Simulation summary

Within r2SCAN+rVV10, a short-circuited W(110)/wurtzite Al0.67Sc0.33N(0001)/W(110) capacitor (8 cation planes thick, ordered alloy with zigzag chains of the rarer cation, bcc W strained to fit the film, abrupt single-domain model, with 1/3 N removed for each outermost cation at its top interface, polarized away from the top interface) (remark: not checked against measurements) is found to have an out-of-plane polarization in the film's middle as a share of the bulk's of 103 %.
Within RPBE//rev-vdW-DF2, RuF5 adsorbed on O-precovered Ru(0001) with 9.8 O atoms per nm² (lateral cell area: 1.02 nm²) (remark: the same calculation in rev-vdW-DF2 missed its lab check on clean surfaces; it binds differently on the clean surface) is found to have a change in adsorption energy from the clean surface (positive if weaker) of 1.99 eV.
Within PBE0-D3(BJ)//ωB97X-D3(BJ), the gas-phase dissociative electron attachment e⁻ + SeCl(OtBu) → SeCl + OtBu⁻ (remark: not checked against measurements) is found to have a thermochemical threshold energy at 0 K of 0.64 eV.
Within ωB97X-D3(BJ), the gas-phase abstraction TiCpCl3 + GeH3 → TiCpCl2 + GeH3Cl is found to have an activation entropy at 298 K and 1 bar (from separated reactants, doublet path) of -156.3 J/(mol K) and a zero-point contribution to the activation enthalpy (from separated reactants, doublet path) of 2.4 kJ/mol.
Within DD-PBE0 on HSE06 geometries, a complex of substitutional beryllium on the silicon site and substitutional fluorine on the carbon site in 4H-SiC (P63mc, hexagonal) (4H polytype, charge 0, spin 1/2, on the hexagonal site of Si and the quasi-cubic site of C, about C1 symmetry, nucleus: Si with 3 C at 1.85 to 1.86 Å, with the most spin) (remark: this charge is never the stable one; the isotropic part lacks core polarization) is found to have an isotropic ²⁹Si hyperfine coupling a of -282 MHz and an axial ²⁹Si hyperfine coupling b (A∥ = a + 2b) of -59.5 MHz.
substitutional C on an O site with added H near the amorphous Al2O3/amorphous InGa3Zn2O8 interface (d_int = 5.9 Å (in a-InGa3Zn2O8, from interface #1)) was studied in HSE06 (remark: one site in one model; a metastable level; the glass itself may hold the carrier; this method missed its lab check), where its transition level above valence band of amorphous InGa3Zn2O8 (+2/+1) equals 2.37 eV.
HfO2 (Pca2₁) doped with Sn at 6.25% of the cation sublattice ((111)-oriented film at 0% biaxial strain, single Hf30Sn2O64 special quasirandom structure, lowest unconstrained polarization-switching path found for 32 formula units) was studied in PBEsol (remark: not checked against measurements), where its switching barrier equals 51.7 meV per formula unit.
the surface reaction Rh(CH2CHCH2)3(ads) → Rh(CH2CHCH2)2(ads) + CH2CHCH2(ads) on NH-covered Rh(211) (7.9 NH per nm²) (lateral cell area: 1.78 nm²) was studied in harmonic transition-state theory on rev-vdW-DF2 (remark: this method missed its lab check on clean surfaces' barriers; may be too fast, as any rise to the separated fragments isn't counted), where its log10 of the reaction probability per collision from the gas (300 °C, if the layer doesn't block it) equals 0.0.